Relaxed structures from a DFT study of these cases:
- a Si dangling bond (backed by three Si, a model of the Pb1 centre) with Al in place of the Si near the interface of Si4O5N2 on Si(001)
- a Si dangling bond (backed by three Si, a model of the Pb1 centre) near the interface of Si4O5N2 on Si(001)

They can include metastable forms and reference structures, such as a clean host or a free molecule. Learned potentials proposed many of the starting structures, and made any amorphous part.

A periodic cell (AlH5N22O54Si153), relaxed in r2SCAN:
235
Lattice="11.5491 0 0 0 11.5491 0 -0.5436 -0.5228 28.8671" pbc="T T T"
Si 5.586 7.425 0.029
O 11.127 7.367 0.17
O 0.448 11.354 0.189
O 3.357 11.303 0.303
Si 10.368 11.472 0.489
Si 9.328 3.866 0.559
Si 4.996 11.29 0.624
Si 2.204 3.439 0.66
O 4.848 6.231 0.742
Si 5.196 3.334 0.861
Si 9.593 7.553 1.142
O 6.446 8.239 1.105
Si 1.873 11.32 1.067
Al 1.159 7.394 1.179
Si 9.6 1.81 1.799
Si 1.753 5.292 2.041
Si 5.781 9.537 2.035
Si 9.661 9.679 2.033
Si 5.524 1.482 2.123
Si 5.365 5.291 2.083
Si 1.851 1.743 2.219
Si 9.396 5.527 2.214
Si 1.836 9.38 2.252
Si 7.618 1.714 3.245
Si 11.381 1.827 3.412
Si 7.374 5.622 3.383
Si 7.683 9.621 3.404
Si 3.575 5.472 3.536
Si 11.398 5.509 3.452
Si 3.836 9.287 3.454
Si 3.718 1.633 3.605
Si 11.446 9.474 3.562
Si 7.486 3.643 4.712
Si 7.527 7.583 4.726
Si 7.607 -0.082 4.809
Si 11.373 7.474 4.812
Si 11.386 11.448 4.827
Si 3.678 3.582 4.916
Si 11.357 3.649 4.892
Si 3.683 7.43 4.864
Si 3.716 11.224 4.859
Si 1.737 3.627 6.248
Si 5.634 3.638 6.198
Si 9.388 3.657 6.17
Si 1.738 7.501 6.196
Si 5.638 7.513 6.171
Si 9.434 7.501 6.152
Si 1.764 11.352 6.176
Si 5.655 11.357 6.164
Si 9.489 11.41 6.204
Si 5.611 1.709 7.547
Si 5.639 5.585 7.54
Si 9.43 5.591 7.535
Si 1.72 9.439 7.524
Si 5.617 9.441 7.533
Si 9.441 9.447 7.511
Si 1.76 1.698 7.571
Si 9.434 1.754 7.572
Si 1.752 5.583 7.571
Si 3.688 1.717 8.911
Si 7.513 1.71 8.927
Si 11.38 1.722 8.918
Si 3.699 5.602 8.915
Si 7.532 5.595 8.931
Si 11.363 5.59 8.917
Si 3.654 9.462 8.866
Si 7.532 9.456 8.903
Si 11.363 9.457 8.892
Si -0.161 3.643 10.269
Si 3.686 3.642 10.253
Si 7.508 3.642 10.256
Si 7.525 7.546 10.27
Si -0.173 7.554 10.259
Si 3.659 7.565 10.253
Si 3.659 11.348 10.281
Si -0.183 11.355 10.306
Si 7.508 11.352 10.319
Si 1.771 3.625 11.627
Si 9.437 3.605 11.586
Si 5.595 3.66 11.624
Si 1.744 7.533 11.646
Si 5.581 7.63 11.605
Si 9.461 7.577 11.613
Si 1.757 -0.197 11.677
Si 5.557 -0.189 11.664
Si 9.447 -0.183 11.672
Si 9.474 5.579 12.819
Si 5.53 5.668 12.846
Si 5.555 1.734 13.012
Si 9.433 1.734 13.043
Si 1.749 5.56 12.953
Si 1.742 1.728 13.055
Si 1.795 9.437 13.069
Si 5.608 9.495 13.108
Si 9.439 9.465 13.064
Si 7.513 5.747 14.035
Si -0.225 5.417 14.238
Si 3.685 5.651 14.308
Si -0.195 1.689 14.432
Si 7.472 1.707 14.377
Si 3.668 1.792 14.436
Si -0.162 9.397 14.39
Si 3.702 9.436 14.523
Si 7.549 9.598 14.511
Si 7.319 3.839 15.289
Si -0.141 7.342 15.523
Si 7.517 7.522 15.588
Si 3.6 3.786 15.749
Si -0.198 -0.258 15.801
Si 3.728 -0.122 15.814
Si -0.277 3.595 15.826
Si 3.719 7.455 15.872
Si 7.611 -0.037 16.05
Si 9.058 3.843 16.75
Si 5.611 4.428 16.801
Si 9.473 7.066 16.774
Si 5.764 6.778 16.947
Si 1.669 6.86 16.922
Si 1.735 0.164 17.014
H 1.717 1.663 17.042
Si 1.685 4.361 17.053
Si 5.573 -0.063 17.308
N 9.269 5.411 17.428
Si 9.667 -0.055 17.464
O 8.299 2.746 17.792
O 1.351 7.813 18.239
O 5.352 10.097 18.229
N 5.645 1.324 18.435
O 6.03 3.938 18.355
N 9.748 7.622 18.423
O 10.232 1.107 18.521
O 6.257 6.963 18.517
O 9.457 10.232 18.473
Si 6.893 2.585 18.607
O 1.947 3.718 18.556
Si 9.674 5.997 18.956
Si 1.827 -0.06 19.346
Si 9.367 8.93 19.422
O 11.097 5.429 19.491
N 3.541 -0.112 19.627
O 3.391 8.657 19.581
Si 4.405 9.929 19.559
Si 1.781 8.362 19.686
Si 4.527 1.31 19.784
Si 7.112 7.059 19.887
Si 10.85 1.32 20.02
N 1.028 1.483 19.953
Si 1.902 3.036 20.024
N 7.78 8.658 20.027
N 1.16 9.983 20.044
O 7.394 2.308 20.117
N 8.46 5.926 20.145
N 3.47 2.526 20.557
O 1.325 7.099 20.7
O 7.539 -0.314 20.833
Si 0.425 5.693 20.831
O 10.347 9.024 20.774
O 5.384 9.693 20.831
O 10.577 -0.002 20.906
O 10.128 2.503 20.881
O 1.309 4.29 20.991
H 6.135 6.84 20.958
Si 6.989 9.734 21.073
Si 7.03 1.179 21.241
Si -0.126 10.2 21.163
N 5.35 1.156 21.348
Si 8.991 5.636 21.739
H 2.878 0.545 22.095
Si 3.862 1.629 22.055
N 10.726 5.859 22.061
Si 9.238 2.668 22.246
O 8.611 4.153 22.246
O 7.987 1.646 22.464
O 8.098 6.669 22.624
O 7.278 9.252 22.618
O 0.529 10.404 22.653
Si 7.21 7.805 23.327
O 5.627 7.39 23.416
O 10.17 2.466 23.547
O 3.932 2.091 23.625
H 1.327 4.892 23.719
Si 10.934 6.193 23.733
O 10.726 7.785 24.047
Si 1.003 10.927 24.132
N 0.861 5.548 24.335
O 2.506 -0.028 24.365
O 3.207 8.083 24.356
O 0.053 0.582 24.626
O 9.653 5.574 24.567
Si 4.701 7.576 24.721
Si 3.577 1.086 24.888
Si 10.503 1.714 24.928
H 7.281 4.154 24.963
N 7.803 7.79 24.953
N 0.853 9.506 25.081
Si 10.878 8.805 25.301
O 4.914 0.317 25.389
N 7.103 5.065 25.366
Si 8.396 6.186 25.383
O 9.767 9.961 25.422
Si 2.166 8.548 25.539
O 9.229 0.989 25.625
O 4.62 6.157 25.557
N 5.367 8.711 25.819
O 11.03 2.853 25.937
Si 1.375 5.61 25.981
Si 7.046 8.93 26.024
N 7.277 10.635 25.998
O 3.062 2.014 26.112
Si 8.909 -0.469 26.249
Si 5.702 5.216 26.292
O 1.81 7.146 26.291
O 2.505 4.528 26.394
Si 5.928 -0.012 26.628
O 2.923 9.529 26.564
O 10.877 7.949 26.682
N 5.097 3.765 26.882
Si 3.392 3.32 27.039
N 0.031 5.288 27.018
N 8.871 6.254 27.03
Si 4.386 9.223 27.127
O 6.477 1.372 27.265
Si -0.362 3.624 27.343
Si 10.505 6.546 27.39
O 7.451 8.496 27.551
O 6.198 6.229 27.767
N 5.105 10.595 27.848
O 9.222 11.029 27.835
Si 6.091 2.786 27.99
Si 7.785 7.008 28.095
O 4.122 7.926 28.099
O 0.756 2.817 28.157
O 9.906 3.638 28.286
O 7.463 3.507 28.438
N 3.203 2.977 28.725

A periodic cell (AlH5N22O54Si153, charge +2), relaxed in HSE06:
235
Lattice="11.5491 0 0 0 11.5491 0 -0.5436 -0.5228 28.8671" pbc="T T T"
Si 5.607 7.431 0.041
O 11.126 7.37 0.183
O 0.42 11.372 0.247
O 3.349 11.291 0.344
Si 10.337 11.471 0.495
Si 2.176 3.448 0.646
Si 9.326 3.861 0.559
Si 4.989 11.289 0.62
O 4.862 6.254 0.777
Si 5.17 3.341 0.853
Al 1.196 7.409 1.101
Si 9.572 7.545 1.114
O 6.46 8.236 1.132
Si 1.861 11.331 1.084
Si 9.59 1.811 1.818
Si 5.789 9.538 2.035
Si 9.655 9.665 2.033
Si 5.509 1.491 2.123
Si 1.754 5.319 2.054
Si 5.363 5.291 2.091
Si 1.86 1.755 2.233
Si 9.393 5.527 2.219
Si 1.829 9.385 2.265
Si 7.606 1.709 3.254
Si 11.379 1.829 3.417
Si 7.371 5.619 3.391
Si 7.678 9.623 3.417
Si 11.385 5.487 3.484
Si 3.841 9.278 3.456
Si 3.722 1.628 3.619
Si 3.577 5.468 3.559
Si 11.432 9.456 3.563
Si 7.495 3.639 4.71
Si 7.523 7.584 4.721
Si 7.608 -0.08 4.815
Si 11.379 7.466 4.818
Si 11.402 11.436 4.812
Si 3.688 3.574 4.929
Si 11.367 3.635 4.905
Si 3.698 7.424 4.869
Si 3.725 11.215 4.854
Si 9.43 7.494 6.144
Si 5.648 3.628 6.201
Si 9.395 3.658 6.172
Si 1.749 7.487 6.193
Si 5.648 7.506 6.176
Si 1.775 11.336 6.17
Si 5.659 11.349 6.167
Si 9.5 11.406 6.193
Si 1.751 3.618 6.254
Si 5.624 1.7 7.549
Si 5.657 5.579 7.543
Si 9.433 5.588 7.541
Si 1.727 9.429 7.525
Si 5.629 9.434 7.538
Si 9.456 9.442 7.508
Si 1.774 1.682 7.569
Si 9.454 1.747 7.571
Si 1.764 5.575 7.576
Si -0.153 1.711 8.918
Si 3.7 1.709 8.909
Si 7.528 1.699 8.922
Si 3.713 5.593 8.913
Si 7.542 5.589 8.94
Si 11.371 5.587 8.918
Si 7.545 9.445 8.9
Si 11.373 9.448 8.892
Si 3.663 9.456 8.862
Si 3.698 3.635 10.248
Si 3.672 7.559 10.246
Si -0.149 3.636 10.261
Si 7.524 3.631 10.251
Si -0.161 7.547 10.258
Si 7.538 7.541 10.271
Si -0.167 11.345 10.302
Si 3.671 11.341 10.275
Si 7.526 11.343 10.312
Si 1.782 3.622 11.62
Si 5.609 3.647 11.616
Si 9.451 3.595 11.581
Si 1.757 7.527 11.642
Si 5.591 7.627 11.601
Si 9.473 7.572 11.612
Si 1.771 -0.204 11.676
Si 5.572 -0.198 11.657
Si 9.461 -0.192 11.669
Si 9.491 5.571 12.81
Si 5.542 5.658 12.83
Si 1.761 5.554 12.946
Si 1.752 1.724 13.047
Si 5.569 1.726 13.005
Si 9.448 1.727 13.037
Si 1.808 9.429 13.068
Si 5.62 9.488 13.105
Si 9.452 9.459 13.062
Si 7.525 5.741 14.014
Si -0.212 5.412 14.23
Si 3.7 5.641 14.292
Si -0.182 1.687 14.424
Si 7.486 1.698 14.367
Si 3.679 1.785 14.423
Si -0.15 9.391 14.387
Si 3.715 9.43 14.516
Si 7.56 9.595 14.505
Si 7.333 3.836 15.27
Si -0.128 7.335 15.518
Si 7.532 7.51 15.567
Si 3.612 3.782 15.732
Si -0.186 -0.258 15.79
Si 3.733 -0.126 15.803
Si -0.268 3.595 15.816
Si 3.737 7.441 15.853
Si 7.616 -0.038 16.043
Si 9.064 3.841 16.742
Si 5.623 4.422 16.779
Si 9.48 7.052 16.765
Si 5.781 6.772 16.933
Si 1.688 6.853 16.91
Si 1.744 0.175 17.001
H 1.729 1.676 16.991
Si 1.698 4.353 17.039
Si 5.57 -0.058 17.306
N 9.28 5.404 17.424
Si 9.675 -0.055 17.454
O 8.293 2.733 17.758
O 1.385 7.801 18.226
O 5.345 10.105 18.215
O 6.035 3.929 18.325
N 5.641 1.328 18.42
N 9.737 7.622 18.404
O 9.459 10.225 18.442
O 10.238 1.102 18.509
O 1.952 3.717 18.539
O 6.277 6.964 18.496
Si 6.894 2.579 18.588
Si 9.673 6.003 18.952
Si 1.833 -0.051 19.337
Si 9.37 8.934 19.405
O 11.092 5.444 19.493
N 3.544 -0.103 19.613
O 3.401 8.665 19.576
Si 4.407 9.939 19.552
Si 1.796 8.363 19.674
Si 4.527 1.318 19.774
N 1.032 1.488 19.933
Si 7.118 7.073 19.873
Si 10.857 1.316 20.008
Si 1.903 3.042 20.011
N 7.786 8.67 20.016
N 1.173 9.986 20.026
O 7.399 2.301 20.094
N 8.463 5.942 20.144
N 3.467 2.528 20.547
O 1.33 7.106 20.688
O 10.36 9.028 20.745
O 7.54 -0.31 20.846
Si 0.43 5.704 20.823
O 5.39 9.704 20.817
O 10.595 -0.006 20.89
O 10.132 2.487 20.877
H 6.135 6.859 20.942
O 1.309 4.299 20.971
Si 6.99 9.739 21.065
Si -0.113 10.197 21.144
Si 7.028 1.186 21.227
N 5.349 1.171 21.331
Si 8.996 5.643 21.732
Si 3.862 1.635 22.043
H 2.885 0.544 22.09
N 10.73 5.876 22.059
Si 9.238 2.665 22.233
O 8.633 4.156 22.233
O 7.974 1.664 22.451
O 8.091 6.653 22.639
O 7.268 9.24 22.607
O 0.532 10.396 22.644
Si 7.2 7.799 23.315
O 5.618 7.384 23.423
O 10.154 2.453 23.546
O 3.934 2.089 23.619
H 1.333 4.916 23.717
Si 10.929 6.199 23.729
O 10.718 7.783 24.071
Si 0.995 10.926 24.118
N 0.849 5.547 24.342
O 2.491 -0.016 24.368
O 3.2 8.076 24.371
O 0.035 0.567 24.624
O 9.653 5.578 24.572
Si 4.695 7.574 24.722
Si 3.57 1.092 24.876
Si 10.49 1.702 24.918
H 7.233 4.192 24.878
N 7.788 7.792 24.95
N 0.849 9.507 25.083
Si 10.877 8.806 25.313
O 4.897 0.315 25.398
N 7.107 5.059 25.382
Si 8.391 6.193 25.365
Si 2.156 8.543 25.544
O 9.755 9.946 25.46
O 9.225 0.981 25.637
O 4.618 6.158 25.569
N 5.357 8.707 25.829
O 11.012 2.841 25.939
Si 1.364 5.611 25.977
Si 7.037 8.931 26.019
N 7.264 10.636 26.014
O 3.072 2.022 26.113
Si 8.898 -0.471 26.257
Si 5.697 5.212 26.283
O 1.799 7.141 26.305
O 2.491 4.533 26.406
Si 5.91 -0.013 26.626
O 2.908 9.505 26.59
O 10.884 7.951 26.702
N 5.088 3.775 26.901
Si 3.381 3.328 27.033
N 0.026 5.284 27.034
N 8.867 6.259 27.023
Si 4.379 9.217 27.131
O 6.443 1.368 27.288
Si -0.386 3.618 27.33
Si 10.498 6.546 27.382
O 7.438 8.495 27.551
O 6.202 6.226 27.785
N 5.088 10.594 27.856
O 9.202 11.036 27.852
Si 6.073 2.786 27.99
Si 7.772 7.006 28.068
O 4.133 7.938 28.139
O 0.711 2.808 28.176
O 9.887 3.643 28.286
O 7.435 3.485 28.497
N 3.175 3 28.732

A periodic cell (AlH5N22O54Si153, charge +1, net moment 1 μB), relaxed in HSE06:
235
Lattice="11.5491 0 0 0 11.5491 0 -0.5436 -0.5228 28.8671" pbc="T T T"
Si 5.609 7.433 0.055
O 11.132 7.357 0.178
O 0.423 11.367 0.278
O 3.344 11.279 0.365
Si 10.344 11.458 0.515
Si 9.324 3.861 0.568
Si 4.979 11.285 0.636
Si 2.161 3.515 0.693
O 4.875 6.249 0.788
Al 1.507 7.46 0.754
Si 5.153 3.345 0.871
Si 9.648 7.535 1.113
O 6.453 8.242 1.149
Si 1.861 11.301 1.135
Si 9.592 1.808 1.826
Si 1.741 5.431 2.048
Si 9.666 9.652 2.048
Si 5.497 1.492 2.135
Si 5.361 5.293 2.111
Si 5.777 9.538 2.055
Si 1.855 1.765 2.231
Si 9.413 5.529 2.226
Si 1.802 9.322 2.268
Si 7.603 1.71 3.258
Si 11.382 1.828 3.429
Si 7.383 5.619 3.39
Si 7.682 9.622 3.418
Si 11.406 5.486 3.487
Si 3.813 9.289 3.459
Si 3.707 1.635 3.628
Si 3.558 5.476 3.558
Si 11.442 9.459 3.578
Si 7.495 3.642 4.715
Si 7.525 7.584 4.725
Si 7.606 -0.082 4.818
Si 11.375 7.463 4.818
Si 11.392 11.434 4.821
Si 3.685 3.586 4.93
Si 11.359 3.641 4.906
Si 3.698 7.43 4.869
Si 3.719 11.219 4.858
Si 9.433 7.496 6.148
Si 5.643 3.632 6.203
Si 9.394 3.656 6.18
Si 1.745 7.49 6.192
Si 5.645 7.51 6.177
Si 1.768 11.341 6.175
Si 5.654 11.354 6.169
Si 9.494 11.413 6.203
Si 1.744 3.62 6.255
Si 5.655 5.583 7.546
Si 9.428 5.59 7.545
Si 1.724 9.432 7.526
Si 5.627 9.438 7.54
Si 9.45 9.445 7.511
Si 1.771 1.687 7.573
Si 5.622 1.704 7.553
Si 9.444 1.75 7.583
Si 1.761 5.579 7.576
Si -0.157 1.715 8.921
Si 3.697 1.712 8.911
Si 7.521 1.703 8.932
Si 3.709 5.595 8.914
Si 7.538 5.591 8.944
Si 11.367 5.59 8.919
Si 7.542 9.449 8.905
Si 3.66 9.458 8.863
Si 11.369 9.451 8.893
Si 3.668 7.562 10.247
Si -0.153 3.639 10.264
Si 3.695 3.638 10.251
Si 7.518 3.635 10.258
Si 7.533 7.544 10.275
Si -0.166 7.551 10.26
Si -0.171 11.348 10.304
Si 3.668 11.343 10.277
Si 7.52 11.345 10.318
Si 1.778 3.624 11.623
Si 9.447 3.598 11.584
Si 5.603 3.651 11.621
Si 1.752 7.53 11.645
Si 5.586 7.629 11.604
Si 9.469 7.575 11.616
Si 1.767 -0.202 11.678
Si 5.566 -0.196 11.662
Si 9.457 -0.19 11.672
Si 9.486 5.574 12.813
Si 5.538 5.662 12.835
Si 1.757 5.557 12.949
Si 1.748 1.727 13.05
Si 5.564 1.728 13.009
Si 9.443 1.73 13.04
Si 1.803 9.433 13.071
Si 5.615 9.491 13.109
Si 9.448 9.462 13.066
Si 7.52 5.743 14.018
Si -0.216 5.415 14.233
Si 3.695 5.644 14.295
Si -0.187 1.689 14.427
Si 7.481 1.7 14.371
Si 3.674 1.788 14.427
Si -0.154 9.395 14.391
Si 3.71 9.432 14.52
Si 7.555 9.598 14.508
Si 7.328 3.838 15.274
Si -0.132 7.337 15.521
Si 7.527 7.512 15.569
Si 3.607 3.784 15.735
Si -0.191 -0.255 15.796
Si 3.729 -0.123 15.807
Si -0.273 3.597 15.82
Si 3.733 7.443 15.856
Si 7.611 -0.035 16.049
Si 9.058 3.843 16.746
Si 5.618 4.425 16.782
Si 9.475 7.055 16.768
Si 5.777 6.775 16.935
Si 1.685 6.851 16.911
Si 1.739 0.18 17.004
H 1.724 1.68 16.994
Si 1.694 4.354 17.044
Si 5.564 -0.055 17.311
N 9.274 5.407 17.425
Si 9.669 -0.052 17.46
O 8.286 2.738 17.765
O 1.383 7.8 18.226
O 5.339 10.107 18.22
O 6.028 3.932 18.33
N 5.633 1.331 18.427
N 9.732 7.624 18.407
O 9.454 10.226 18.448
O 10.229 1.104 18.518
O 1.951 3.716 18.544
O 6.273 6.969 18.497
Si 6.887 2.582 18.594
Si 9.667 6.005 18.954
Si 1.827 -0.05 19.338
Si 9.365 8.935 19.411
O 11.088 5.446 19.49
N 3.538 -0.103 19.619
O 3.396 8.665 19.58
Si 4.402 9.94 19.558
Si 1.79 8.363 19.676
Si 4.52 1.319 19.783
N 1.025 1.488 19.937
Si 7.113 7.074 19.877
Si 10.85 1.317 20.018
Si 1.897 3.043 20.017
N 7.78 8.671 20.021
N 1.166 9.985 20.02
O 7.392 2.302 20.098
N 8.455 5.941 20.142
N 3.461 2.529 20.556
O 1.323 7.107 20.688
O 10.357 9.027 20.748
O 7.533 -0.308 20.847
Si 0.419 5.705 20.827
O 5.386 9.706 20.821
O 10.589 -0.01 20.893
O 10.127 2.485 20.892
H 6.124 6.858 20.939
O 1.3 4.299 20.972
Si 6.986 9.74 21.074
Si -0.113 10.196 21.147
Si 7.022 1.188 21.234
N 5.344 1.173 21.338
Si 8.986 5.648 21.735
H 2.881 0.544 22.096
Si 3.857 1.635 22.056
N 10.719 5.877 22.055
Si 9.229 2.671 22.247
O 8.618 4.159 22.228
O 7.968 1.665 22.456
O 8.082 6.67 22.622
O 7.265 9.248 22.613
O 0.548 10.397 22.634
Si 7.2 7.806 23.328
O 5.621 7.388 23.427
O 3.931 2.09 23.628
O 10.137 2.467 23.564
H 1.27 4.835 23.71
Si 10.919 6.191 23.731
O 10.729 7.778 24.069
Si 0.998 10.927 24.117
N 0.834 5.514 24.319
O 2.489 -0.007 24.374
O 3.215 8.099 24.353
O 0.024 0.566 24.593
O 9.627 5.58 24.552
Si 4.699 7.582 24.729
Si 3.571 1.095 24.896
Si 10.488 1.698 24.928
H 7.238 4.184 24.927
N 7.789 7.797 24.957
N 0.85 9.511 25.073
Si 10.88 8.804 25.314
O 4.902 0.316 25.403
N 7.098 5.068 25.397
Si 8.387 6.195 25.384
Si 2.158 8.542 25.526
O 9.757 9.948 25.454
O 9.226 0.974 25.645
O 4.619 6.169 25.577
N 5.359 8.717 25.833
O 11.04 2.812 25.951
Si 1.348 5.593 25.961
Si 7.037 8.931 26.037
N 7.267 10.638 26.032
O 3.077 2.021 26.132
O 1.786 7.127 26.23
Si 5.693 5.225 26.309
Si 8.904 11.071 26.273
O 2.48 4.522 26.393
Si 5.908 -0.011 26.643
O 2.906 9.493 26.585
O 10.882 7.954 26.696
N 5.079 3.784 26.916
N -0.004 5.272 26.991
N 8.873 6.268 27.028
Si 3.37 3.335 27.056
Si 4.375 9.217 27.138
O 6.435 1.376 27.297
Si -0.394 3.618 27.336
Si 10.51 6.553 27.4
O 7.439 8.491 27.564
O 6.204 6.228 27.796
N 5.078 10.598 27.864
O 9.218 11.026 27.862
Si 6.058 2.791 28.01
Si 7.789 7.006 28.094
O 4.147 7.937 28.138
O 0.702 2.846 28.213
O 9.853 3.619 28.256
O 7.415 3.488 28.528
N 3.161 3.021 28.753

A periodic cell (AlH5N22O54Si153), relaxed in HSE06:
235
Lattice="11.5491 0 0 0 11.5491 0 -0.5436 -0.5228 28.8671" pbc="T T T"
O 11.021 7.34 0.147
O 3.281 11.308 0.332
O 0.377 11.371 0.299
Si 10.29 11.432 0.518
Si 9.314 3.837 0.572
O 5.176 6.011 0.559
Si 4.537 7.506 0.577
Si 4.923 11.244 0.619
Si 2.193 3.488 0.652
Si 5.187 3.285 0.833
Si 9.554 7.468 0.995
Si 1.823 11.351 1.126
Al 2.167 7.492 1.154
Si 9.557 1.793 1.832
O 5.473 8.051 1.812
Si 5.455 5.251 2.019
Si 9.541 9.591 1.973
Si 5.468 1.449 2.131
Si 1.704 5.364 2.065
Si 1.831 1.798 2.241
Si 9.382 5.525 2.214
Si 5.483 9.633 2.263
Si 1.711 9.463 2.392
Si 7.566 1.712 3.261
Si 11.343 1.854 3.427
Si 7.379 5.606 3.398
Si 7.573 9.629 3.367
Si 11.359 5.508 3.478
Si 3.617 5.558 3.474
Si 3.688 1.717 3.634
Si 11.279 9.481 3.567
Si 3.635 9.557 3.708
Si 7.479 3.647 4.723
Si 7.477 7.6 4.698
Si 7.555 -0.085 4.804
Si 11.322 -0.087 4.82
Si 11.33 7.487 4.814
Si 3.68 3.689 4.903
Si 11.337 3.672 4.905
Si 3.662 7.508 4.852
Si 3.614 11.432 5.042
Si 9.382 7.521 6.137
Si 9.432 -0.108 6.207
Si 1.731 3.677 6.239
Si 5.624 3.67 6.205
Si 9.371 3.679 6.185
Si 1.712 7.527 6.182
Si 5.609 7.548 6.166
Si 5.632 11.412 6.209
Si 1.647 11.431 6.258
Si 5.626 5.623 7.542
Si 9.393 5.62 7.543
Si 1.69 9.467 7.532
Si 5.596 9.47 7.542
Si 9.421 9.469 7.509
Si 1.708 1.776 7.615
Si 5.604 1.758 7.58
Si 9.411 1.781 7.591
Si 1.725 5.623 7.576
Si 3.664 1.748 8.918
Si 3.679 5.629 8.91
Si 7.507 5.627 8.946
Si 11.333 5.626 8.921
Si 3.631 9.49 8.865
Si 7.515 9.481 8.905
Si 11.338 9.479 8.898
Si 7.499 1.751 8.954
Si 11.342 1.773 8.954
Si 3.644 7.593 10.248
Si -0.191 -0.167 10.307
Si 3.646 -0.174 10.279
Si 7.501 -0.171 10.321
Si -0.193 3.691 10.289
Si 3.669 3.674 10.255
Si 7.497 3.68 10.274
Si -0.191 7.582 10.267
Si 7.512 7.578 10.278
Si 9.419 3.642 11.61
Si 1.756 3.656 11.628
Si 5.579 3.683 11.628
Si 1.732 7.557 11.648
Si 9.447 7.604 11.623
Si 5.565 7.659 11.605
Si 1.749 -0.175 11.681
Si 5.547 -0.168 11.664
Si 9.44 -0.16 11.677
Si 9.469 5.612 12.834
Si 5.522 5.693 12.84
Si 5.551 1.756 13.012
Si 9.43 1.758 13.047
Si 1.744 5.586 12.955
Si 1.735 1.754 13.051
Si 1.792 9.458 13.075
Si 5.602 9.517 13.111
Si 9.435 9.491 13.07
Si 7.502 5.775 14.03
Si -0.225 5.439 14.24
Si 3.684 5.671 14.301
Si -0.195 1.71 14.431
Si 7.47 1.723 14.375
Si 3.662 1.809 14.43
Si -0.164 9.418 14.393
Si 3.7 9.453 14.525
Si 7.545 9.622 14.512
Si 7.323 3.861 15.276
Si -0.132 7.361 15.524
Si 7.523 7.54 15.581
Si 3.605 3.807 15.736
Si -0.193 -0.235 15.8
Si 3.724 -0.103 15.809
Si -0.272 3.617 15.823
Si 3.733 7.464 15.866
Si 7.613 -0.015 16.051
Si 9.06 3.861 16.741
Si 5.618 4.442 16.788
Si 9.479 7.074 16.77
Si 5.782 6.791 16.948
Si 1.684 6.873 16.917
Si 1.738 0.185 17.014
H 1.719 1.685 17.009
Si 1.697 4.369 17.052
Si 5.568 -0.04 17.305
N 9.287 5.424 17.416
Si 9.675 -0.041 17.469
O 8.292 2.752 17.758
O 1.386 7.834 18.223
O 5.355 10.116 18.205
O 6.034 3.942 18.331
N 5.641 1.343 18.419
N 9.757 7.633 18.405
O 9.465 10.23 18.446
O 10.239 1.108 18.529
O 1.972 3.71 18.538
O 6.296 6.968 18.502
Si 6.895 2.592 18.591
Si 9.698 6.011 18.947
Si 1.844 -0.05 19.351
Si 9.385 8.939 19.414
O 11.129 5.455 19.463
Si 4.427 9.945 19.549
N 3.558 -0.1 19.607
O 3.419 8.671 19.561
Si 1.814 8.373 19.678
Si 4.537 1.323 19.784
N 1.045 1.489 19.938
Si 7.145 7.064 19.884
Si 10.87 1.315 20.028
Si 1.921 3.041 20.017
N 7.801 8.668 20.016
N 1.193 9.99 20.044
O 7.404 2.304 20.09
N 8.493 5.931 20.133
N 3.48 2.525 20.561
O 1.364 7.105 20.673
O 10.381 9.03 20.745
O 7.555 -0.307 20.831
Si 0.45 5.709 20.811
O 5.411 9.709 20.807
O 10.618 -0.012 20.903
O 10.148 2.485 20.893
H 6.148 6.838 20.934
O 1.329 4.302 20.959
Si 7.012 9.739 21.075
Si 7.044 1.186 21.228
Si -0.091 10.191 21.173
N 5.365 1.167 21.331
Si 9.029 5.649 21.736
N 10.766 5.885 22.035
H 2.9 0.525 22.081
Si 3.878 1.615 22.063
O 8.659 4.157 22.225
Si 9.26 2.664 22.26
O 7.986 1.669 22.447
O 8.1 6.68 22.57
O 7.304 9.252 22.604
O 0.55 10.372 22.665
Si 7.225 7.802 23.322
O 5.64 7.409 23.376
O 3.959 2.049 23.633
O 10.176 2.418 23.558
H 1.388 4.915 23.71
Si 10.972 6.194 23.721
O 10.778 7.779 24.053
Si 1.024 10.889 24.156
N 0.88 5.525 24.334
O 2.523 -0.052 24.361
H 7.105 4.374 24.362
O 3.227 8.044 24.371
O 9.673 5.554 24.468
O 0.062 0.542 24.633
Si 4.724 7.502 24.706
Si 3.596 1.05 24.906
Si 10.497 1.661 24.943
N 7.835 7.748 24.924
N 0.9 9.475 25.116
N 7.144 4.948 25.191
Si 8.404 6.097 25.322
Si 10.918 8.767 25.335
O 4.923 0.275 25.415
O 4.645 6.028 25.407
O 9.799 9.915 25.474
O 9.225 0.919 25.614
Si 2.207 8.49 25.572
N 5.389 8.64 25.808
O 11.003 2.791 25.97
Si 1.376 5.564 25.988
Si 7.068 8.84 26.035
N 7.277 10.561 26.031
O 3.058 1.968 26.122
Si 5.774 5.144 26.196
O 1.844 7.084 26.315
Si 8.903 11.024 26.265
O 2.501 4.476 26.388
Si 5.93 -0.075 26.654
O 10.933 7.902 26.694
O 2.972 9.393 26.656
N 5.117 3.681 26.815
N 8.908 6.176 26.944
Si 3.421 3.294 27.018
N 0.034 5.248 27.023
Si 4.469 9.113 27.165
O 6.482 1.3 27.304
Si -0.384 3.603 27.349
O 6.354 6.026 27.441
Si 10.495 6.514 27.408
O 7.471 8.388 27.548
Si 6.083 2.747 27.946
N 5.094 10.55 27.882
O 9.202 11.028 27.859
Si 7.675 6.814 27.954
O 0.721 2.8 28.193
O 4.423 7.885 28.187
O 9.901 3.6 28.323
O 7.443 3.42 28.494
N 3.187 2.98 28.727
